Computed values

## W (Im-3m), 71° mixed dislocation with Burgers vector 1/2⟨111⟩, Burgers vector 1/2⟨111⟩, line along ⟨111⟩, glide plane (110), dipole array with cores 22 Å apart
RPBE on PBEsol geometries results
remark: not checked against measurements
total dislocation energy per unit length, core plus elastic: 1.991 eV/Å

## Ge (Fd-3m), Frank partial at the edge of an interstitial-type faulted loop, Burgers vector 1/3⟨111⟩, line along ⟨110⟩, fault plane (111), core structure: 5/7 ring, with every atom fourfold, dipole array with cores 20 Å apart
dielectric-dependent r²SCAN hybrid on r²SCAN geometries results
remark: not checked against measurements; the cell has little or no gap, so it may not be converged; an electronic state is unsure
E_core + E_el + E_SF per unit length of dislocation: 0.973 eV/Å

## InP (F-43m), pure-edge Lomer dislocation with b = a/2⟨110⟩, Burgers vector 1/2⟨110⟩, line along ⟨110⟩, glide plane (001), core structure: 5/7 ring, dipole array with cores 21 Å apart
dielectric-dependent r²SCAN hybrid on r²SCAN geometries results
remark: not checked against measurements; the crystal between the cell's cores is strongly sheared
total dislocation energy per unit length, core plus elastic, averaged over the In and P cores: 0.979 eV/Å

## ZnS (F-43m), Frank partial of vacancy type, Burgers vector 1/3⟨111⟩, line along ⟨110⟩, fault plane (111), lowest core structure found, dipole array with cores 19 Å apart
HSE06 on r²SCAN geometries results
remark: not checked against measurements
total energy per unit length of dislocation line, E_core + E_el + E_SF, S/Zn core average: 1.031 eV/Å

## AlP (F-43m), 90° Shockley partial dislocation, Burgers vector 1/6⟨112⟩, line along ⟨110⟩, glide plane (111), core structure: glide set, with the single-period reconstruction, dipole array with cores 19 Å apart
HSE06 on r²SCAN geometries results
remark: not checked against measurements; the cell has little or no gap, so it may not be converged
total energy per unit length of dislocation line, E_core + E_el + E_SF, Al/P core average: 0.720 eV/Å

## Ti (P6_3/mmc), ⟨a⟩ edge dislocation on the basal plane, Burgers vector 1/3⟨11-20⟩, line along ⟨1-100⟩, glide plane (0001), dipole array with cores 25 Å apart
DFT (PBEsol) results
remark: not checked against measurements
total dislocation energy per unit length, core plus elastic: 0.673 eV/Å
elastic energy prefactor Kb²/(4π) of the dislocation line: 0.264 eV/Å
excess volume per unit length of dislocation line: 1.4 Å³/Å

## AlN (P6_3mc), pure edge threading dislocation with b = 1/3⟨11-20⟩, Burgers vector 1/3⟨11-20⟩, line along [0001], glide plane (1-100), lowest core structure found, dipole array with cores 16 Å apart
dielectric-dependent r²SCAN hybrid on r²SCAN geometries results
remark: not checked against measurements
E_core + E_el per unit length, mean of two different cores: 2.788 eV/Å

## ZnTe (F-43m), Frank partial at the edge of an interstitial-type faulted loop, Burgers vector 1/3⟨111⟩, line along ⟨110⟩, fault plane (111), lowest core structure found, dipole array with cores 22 Å apart
HSE06 on r²SCAN geometries results
remark: not checked against measurements
total energy per unit length of dislocation line, E_core + E_el + E_SF, Te/Zn core average: 0.769 eV/Å